1. amorphous HfO2 film with Ti3AlC(001) top and bottom electrodes, Hf atom (bonded to 7 O at 2.02 to 2.55 Å and 1 Cl at 2.63 Å; bonded to the added Cl; 3.1 Å into the amorphous HfO2 from the electrode's outer plane) at Cl on O's site (1.9 Å into the amorphous HfO2 from the electrode's outer plane) in a stack: PBEsol ΔSCF on r2SCAN geometries (remark: atoms' shifts narrowly missed their lab check; one small model of the interface; the stack's own moments are left out; a final state screened by an electron from the metal, up to 1 eV under the poorly screened one; the oxide's binding energies are probably too high) Hf 4f binding-energy shift from gaseous HfF4 (Fermi-level reference for the solid, vacuum-level reference for the gas) -8.04 eV
2. Mo(110)–monoclinic HfO2(010)–Mo(110) junction with O added at an areal density of 5.6 nm⁻², Hf atom (bonded to 6 O at 2.05 to 2.26 Å and 1 N at 2.09 Å; bonded to the added N; 3.2 Å into the monoclinic HfO2(010) from the electrode's outer plane) at N on O's site (1.7 Å into the monoclinic HfO2(010) from the electrode's outer plane) in a stack: LAK ΔSCF on r2SCAN geometries (remark: atoms' shifts narrowly missed their lab check; one small model of the interface; the oxide's binding energies are probably too high) Hf 4f binding-energy shift from gaseous HfF4 (Fermi-level reference for the solid, vacuum-level reference for the gas) -9.04 eV